[transition-state theory on CCSD(T)//ωB97M-V] gas-phase reaction Ir(acac)(chd) + H2 → IrH(chd) + Hacac, acac: acetylacetonato, chd: 1,3-cyclohexadiene (remark: not checked against measurements; the saddle lies below the separated products; oxidative addition wasn't searched): log10 of the rate per molecule in s⁻¹ under 100 Pa of the co-reactant (200 °C) = -9.2, log10 of the rate per molecule in s⁻¹ under 100 Pa of the co-reactant (300 °C) = -6.9, log10 of the rate per molecule in s⁻¹ under 100 Pa of the co-reactant (400 °C) = -5.3
[transition-state theory on r2SCAN-D4//PBE0-D3(BJ)] gas-phase reaction Co(iPr-amd)2 + HF → CoF(iPr-amd) + HiPr-amd, iPr-amd: N,N'-diisopropylacetamidinato (remark: not checked against measurements; the saddle lies below the separated products; the reactants first form a complex; the barrier from the reactants' complex may be much higher): log10 of the rate per molecule in s⁻¹ under 100 Pa of the co-reactant (300 °C) = 6.2, log10 of the rate per molecule in s⁻¹ under 100 Pa of the co-reactant (400 °C) = 5.6
[transition-state theory on r2SCAN-D4//PBE0-D3(BJ)] gas-phase reaction Ir(acac)3 + H2 → IrH(acac)2 + Hacac, acac: acetylacetonato (remark: not checked against measurements; oxidative addition wasn't searched): log10 of the rate per molecule in s⁻¹ under 100 Pa of the co-reactant (200 °C) = -13.9, log10 of the rate per molecule in s⁻¹ under 100 Pa of the co-reactant (300 °C) = -10.5, log10 of the rate per molecule in s⁻¹ under 100 Pa of the co-reactant (400 °C) = -8.1
[transition-state theory on PBE0-D3(BJ)] gas-phase reaction Te(tBu)2 + NH3 → Te(tBu)(NH2) + isobutane (remark: not checked against measurements; the barrier from the reactants' complex may be much higher): log10 of the rate per molecule in s⁻¹ under 100 Pa of the co-reactant (200 °C) = -21.8, log10 of the rate per molecule in s⁻¹ under 100 Pa of the co-reactant (300 °C) = -17.6, log10 of the rate per molecule in s⁻¹ under 100 Pa of the co-reactant (400 °C) = -14.5
[transition-state theory on ωB97M-V//PBE0-D3(BJ)] gas-phase reaction Co(MeCp)2 + HF → Co(MeCp)F + MeCpH (remark: not checked against measurements; unsure, as CCSD(T) disagrees; a ground state's spin is unsure; the products need a change of spin; the barrier from the reactants' complex may be much higher): log10 of the rate per molecule in s⁻¹ under 100 Pa of the co-reactant (200 °C) = -5.7, log10 of the rate per molecule in s⁻¹ under 100 Pa of the co-reactant (300 °C) = -4.2, log10 of the rate per molecule in s⁻¹ under 100 Pa of the co-reactant (400 °C) = -3.1
[transition-state theory on PBE0-D3(BJ)] gas-phase reaction TiMe4 + NH3 → TiMe3(NH2) + CH4 (remark: not checked against measurements; the barrier from the reactants' complex may be much higher): log10 of the rate per molecule in s⁻¹ under 100 Pa of the co-reactant (200 °C) = -2.6, log10 of the rate per molecule in s⁻¹ under 100 Pa of the co-reactant (300 °C) = -1.6, log10 of the rate per molecule in s⁻¹ under 100 Pa of the co-reactant (400 °C) = -0.8
[transition-state theory on ωB97M-V//PBE0-D3(BJ)] gas-phase reaction Zr(OMe)4 + H2S → Zr(OMe)3(SH) + MeOH (remark: not checked against measurements; the saddle lies below the separated products; the barrier from the reactants' complex may be much higher): log10 of the rate per molecule in s⁻¹ under 100 Pa of the co-reactant (200 °C) = 1.0, log10 of the rate per molecule in s⁻¹ under 100 Pa of the co-reactant (300 °C) = 1.4, log10 of the rate per molecule in s⁻¹ under 100 Pa of the co-reactant (400 °C) = 1.7
[transition-state theory on r2SCAN-D4//PBE0-D3(BJ)] gas-phase reaction SnMe4 + HF → SnMe3F + CH4 (remark: not checked against measurements; the barrier from the reactants' complex may be much higher): log10 of the rate per molecule in s⁻¹ under 100 Pa of the co-reactant (200 °C) = -3.6, log10 of the rate per molecule in s⁻¹ under 100 Pa of the co-reactant (300 °C) = -2.4, log10 of the rate per molecule in s⁻¹ under 100 Pa of the co-reactant (400 °C) = -1.5
[transition-state theory on r2SCAN-D4//PBE0-D3(BJ)] gas-phase reaction Sc(OMe)3 + NH3 → Sc(NH2)(OMe)2 + MeOH (remark: not checked against measurements; the saddle lies below the separated products; the reactants first form a complex; the barrier from the reactants' complex may be much higher): log10 of the rate per molecule in s⁻¹ under 100 Pa of the co-reactant (200 °C) = -0.6, log10 of the rate per molecule in s⁻¹ under 100 Pa of the co-reactant (300 °C) = 0.9, log10 of the rate per molecule in s⁻¹ under 100 Pa of the co-reactant (400 °C) = 2.0
[transition-state theory on r2SCAN-D4//ωB97M-V] gas-phase reaction Ru(hfac)2(CO)2 + H2 → RuH(hfac)(CO)2 + Hhfac, hfac: hexafluoroacetylacetonato (remark: not checked against measurements; the saddle lies below the separated products; oxidative addition wasn't searched): log10 of the rate per molecule in s⁻¹ under 100 Pa of the co-reactant (200 °C) = -4.2, log10 of the rate per molecule in s⁻¹ under 100 Pa of the co-reactant (300 °C) = -2.8, log10 of the rate per molecule in s⁻¹ under 100 Pa of the co-reactant (400 °C) = -1.9
[transition-state theory on ωB97M-V//PBE0-D3(BJ)] gas-phase reaction Se(SiMe3)2 + H2O → Se(SiMe3)(OH) + SiHMe3 (remark: not checked against measurements; the barrier from the reactants' complex may be much higher): log10 of the rate per molecule in s⁻¹ under 100 Pa of the co-reactant (200 °C) = -41.0, log10 of the rate per molecule in s⁻¹ under 100 Pa of the co-reactant (300 °C) = -33.2, log10 of the rate per molecule in s⁻¹ under 100 Pa of the co-reactant (400 °C) = -27.8
[transition-state theory on ωB97M-V//PBE0-D3(BJ)] gas-phase reaction Ta(OMe)5 + SiH4 → TaH(OMe)4 + SiH3(OMe) (remark: not checked against measurements; the saddle lies below the separated products): log10 of the rate per molecule in s⁻¹ under 100 Pa of the co-reactant (200 °C) = -1.8, log10 of the rate per molecule in s⁻¹ under 100 Pa of the co-reactant (300 °C) = -1.2, log10 of the rate per molecule in s⁻¹ under 100 Pa of the co-reactant (400 °C) = -0.8
[transition-state theory on ωB97M-V//PBE0-D3(BJ)] the gas-phase reaction Sn(NMe2)4 + HF → SnF(NMe2)3 + HNMe2 (remark: not checked against measurements; the reactants first form a complex; the barrier from the reactants' complex may be much higher; at the collision or kT/h limit): log10 of the rate per molecule in s⁻¹ under 100 Pa of the co-reactant (400 °C) = 6.9
[transition-state theory on r2SCAN-D4//PBE0-D3(BJ)] gas-phase reaction GaH3 + NH3 → GaH2(NH2) + H2 (remark: not checked against measurements; the barrier from the reactants' complex may be much higher): log10 of the rate per molecule in s⁻¹ under 100 Pa of the co-reactant (200 °C) = -1.8, log10 of the rate per molecule in s⁻¹ under 100 Pa of the co-reactant (300 °C) = -0.9, log10 of the rate per molecule in s⁻¹ under 100 Pa of the co-reactant (400 °C) = -0.2
[transition-state theory on ωB97M-V//PBE0-D3(BJ)] gas-phase reaction SiMe2(OMe)2 + H2O → SiMe2(OH)(OMe) + MeOH (remark: not checked against measurements; the barrier from the reactants' complex may be much higher): log10 of the rate per molecule in s⁻¹ under 100 Pa of the co-reactant (200 °C) = -10.0, log10 of the rate per molecule in s⁻¹ under 100 Pa of the co-reactant (300 °C) = -7.9, log10 of the rate per molecule in s⁻¹ under 100 Pa of the co-reactant (400 °C) = -6.5
[transition-state theory on PBE0-D3(BJ)] gas-phase reaction RuF3 + NH3 → RuF2(NH2) + HF (remark: not checked against measurements; the saddle lies below the separated products; a ground state's spin is unsure; the reactants first form a complex; the products need a change of spin; the barrier from the reactants' complex may be much higher; at the collision or kT/h limit): log10 of the rate per molecule in s⁻¹ under 100 Pa of the co-reactant (200 °C) = 7.0
[transition-state theory on ωB97M-V//PBE0-D3(BJ)] the gas-phase reaction InCp3 + H2O → InCp2(OH) + CpH (remark: not checked against measurements; the saddle lies below the separated products; the barrier from the reactants' complex may be much higher): log10 of the rate per molecule in s⁻¹ under 100 Pa of the co-reactant (200 °C) = -1.2, log10 of the rate per molecule in s⁻¹ under 100 Pa of the co-reactant (300 °C) = -0.8, log10 of the rate per molecule in s⁻¹ under 100 Pa of the co-reactant (400 °C) = -0.5
[transition-state theory on CCSD(T)//PBE0-D3(BJ)] gas-phase reaction MoCpMe(CO)3 + H2 → MoHMe(CO)3 + CpH (remark: not checked against measurements; the saddle lies below the separated products; oxidative addition wasn't searched): log10 of the rate per molecule in s⁻¹ under 100 Pa of the co-reactant (200 °C) = -23.4, log10 of the rate per molecule in s⁻¹ under 100 Pa of the co-reactant (300 °C) = -18.5, log10 of the rate per molecule in s⁻¹ under 100 Pa of the co-reactant (400 °C) = -15.1
[transition-state theory on ωB97M-V//PBE0-D3(BJ)] the gas-phase reaction PF3 + NH3 → PF2(NH2) + HF (remark: not checked against measurements; the barrier from the reactants' complex may be much higher): log10 of the rate per molecule in s⁻¹ under 100 Pa of the co-reactant (200 °C) = -9.6, log10 of the rate per molecule in s⁻¹ under 100 Pa of the co-reactant (300 °C) = -7.4, log10 of the rate per molecule in s⁻¹ under 100 Pa of the co-reactant (400 °C) = -5.9
[transition-state theory on PBE0-D3(BJ)] the gas-phase reaction SbH3 + H2O → SbH2(OH) + H2 (remark: not checked against measurements; the barrier from the reactants' complex may be much higher): log10 of the rate per molecule in s⁻¹ under 100 Pa of the co-reactant (200 °C) = -14.6, log10 of the rate per molecule in s⁻¹ under 100 Pa of the co-reactant (300 °C) = -11.4, log10 of the rate per molecule in s⁻¹ under 100 Pa of the co-reactant (400 °C) = -9.2
[transition-state theory on ωB97M(2)//PBE0-D3(BJ)] the gas-phase reaction AlMeCl2 + HF → AlFCl2 + CH4 (remark: not checked against measurements; the reactants first form a complex; the barrier from the reactants' complex may be much higher): log10 of the rate per molecule in s⁻¹ under 100 Pa of the co-reactant (200 °C) = 3.9, log10 of the rate per molecule in s⁻¹ under 100 Pa of the co-reactant (300 °C) = 3.7, log10 of the rate per molecule in s⁻¹ under 100 Pa of the co-reactant (400 °C) = 3.6
[transition-state theory on ωB97M(2)//PBE0-D3(BJ)] gas-phase reaction TaF5 + H2S → TaF4(SH) + HF (remark: not checked against measurements; the saddle lies below the separated products; the barrier from the reactants' complex may be much higher): log10 of the rate per molecule in s⁻¹ under 100 Pa of the co-reactant (200 °C) = -1.5, log10 of the rate per molecule in s⁻¹ under 100 Pa of the co-reactant (300 °C) = -0.8, log10 of the rate per molecule in s⁻¹ under 100 Pa of the co-reactant (400 °C) = -0.2
[transition-state theory on r2SCAN-D4//PBE0-D3(BJ)] the gas-phase reaction Zr(OiPr)4 + HF → ZrF(OiPr)3 + iPrOH (remark: not checked against measurements; the saddle lies below the separated products; the reactants first form a complex; the barrier from the reactants' complex may be much higher; at the collision or kT/h limit): log10 of the rate per molecule in s⁻¹ under 100 Pa of the co-reactant (200 °C) = 6.9
[transition-state theory on r2SCAN-D4//PBE0-D3(BJ)] the gas-phase reaction HfCl4 + H2S → HfCl3(SH) + HCl (remark: not checked against measurements; the saddle lies below the separated products; the barrier from the reactants' complex may be much higher): log10 of the rate per molecule in s⁻¹ under 100 Pa of the co-reactant (200 °C) = -2.9, log10 of the rate per molecule in s⁻¹ under 100 Pa of the co-reactant (300 °C) = -1.8, log10 of the rate per molecule in s⁻¹ under 100 Pa of the co-reactant (400 °C) = -1.0
[transition-state theory on ωB97M-V//PBE0-D3(BJ)] gas-phase reaction Al(OMe)3 + NH3 → Al(NH2)(OMe)2 + MeOH (remark: not checked against measurements; the saddle lies below the separated products; the reactants first form a complex; the barrier from the reactants' complex may be much higher): log10 of the rate per molecule in s⁻¹ under 100 Pa of the co-reactant (200 °C) = 3.8, log10 of the rate per molecule in s⁻¹ under 100 Pa of the co-reactant (300 °C) = 4.6, log10 of the rate per molecule in s⁻¹ under 100 Pa of the co-reactant (400 °C) = 4.9
[transition-state theory on ωB97M(2)//PBE0-D3(BJ)] gas-phase reaction TiCp(OMe)3 + NH3 → Ti(NH2)(OMe)3 + CpH (remark: not checked against measurements; the barrier from the reactants' complex may be much higher): log10 of the rate per molecule in s⁻¹ under 100 Pa of the co-reactant (200 °C) = -12.1, log10 of the rate per molecule in s⁻¹ under 100 Pa of the co-reactant (300 °C) = -9.5, log10 of the rate per molecule in s⁻¹ under 100 Pa of the co-reactant (400 °C) = -7.7
[transition-state theory on ωB97M-V//PBE0-D3(BJ)] the gas-phase reaction PH2(tBu) + H2O → PH(tBu)(OH) + H2 (remark: not checked against measurements; the barrier from the reactants' complex may be much higher): log10 of the rate per molecule in s⁻¹ under 100 Pa of the co-reactant (200 °C) = -26.0, log10 of the rate per molecule in s⁻¹ under 100 Pa of the co-reactant (300 °C) = -21.1, log10 of the rate per molecule in s⁻¹ under 100 Pa of the co-reactant (400 °C) = -17.6
[transition-state theory on ωB97M-V//PBE0-D3(BJ)] gas-phase reaction Pt(MeCp)Me3 + HF → PtMe3F + MeCpH (remark: not checked against measurements; the saddle lies below the separated products; the barrier from the reactants' complex may be much higher): log10 of the rate per molecule in s⁻¹ under 100 Pa of the co-reactant (200 °C) = -5.0, log10 of the rate per molecule in s⁻¹ under 100 Pa of the co-reactant (300 °C) = -3.5, log10 of the rate per molecule in s⁻¹ under 100 Pa of the co-reactant (400 °C) = -2.6
[transition-state theory on CCSD(T)//PBE0-D3(BJ)] gas-phase reaction InH3 + NH3 → InH2(NH2) + H2 (remark: not checked against measurements; the barrier from the reactants' complex may be much higher): log10 of the rate per molecule in s⁻¹ under 100 Pa of the co-reactant (200 °C) = -5.1, log10 of the rate per molecule in s⁻¹ under 100 Pa of the co-reactant (300 °C) = -3.6, log10 of the rate per molecule in s⁻¹ under 100 Pa of the co-reactant (400 °C) = -2.5
[transition-state theory on ωB97M-V//PBE0-D3(BJ)] gas-phase reaction CdMe2 + H2O → CdMe(OH) + CH4 (remark: not checked against measurements; the barrier from the reactants' complex may be much higher): log10 of the rate per molecule in s⁻¹ under 100 Pa of the co-reactant (200 °C) = -5.3, log10 of the rate per molecule in s⁻¹ under 100 Pa of the co-reactant (300 °C) = -3.6, log10 of the rate per molecule in s⁻¹ under 100 Pa of the co-reactant (400 °C) = -2.4
[transition-state theory on PBE0-D3(BJ)] gas-phase reaction RuBr3 + NH3 → RuBr2(NH2) + HBr (remark: not checked against measurements; the saddle lies below the separated products; a ground state's spin is unsure; the products need a change of spin; the barrier from the reactants' complex may be much higher): log10 of the rate per molecule in s⁻¹ under 100 Pa of the co-reactant (200 °C) = -3.0, log10 of the rate per molecule in s⁻¹ under 100 Pa of the co-reactant (300 °C) = -1.9, log10 of the rate per molecule in s⁻¹ under 100 Pa of the co-reactant (400 °C) = -1.1
[transition-state theory on PBE0-D3(BJ)] the gas-phase reaction Sb(NEtMe)3 + NH3 → Sb(NH2)(NEtMe)2 + HNEtMe (remark: not checked against measurements; the barrier from the reactants' complex may be much higher): log10 of the rate per molecule in s⁻¹ under 100 Pa of the co-reactant (200 °C) = -5.8, log10 of the rate per molecule in s⁻¹ under 100 Pa of the co-reactant (300 °C) = -4.4, log10 of the rate per molecule in s⁻¹ under 100 Pa of the co-reactant (400 °C) = -3.4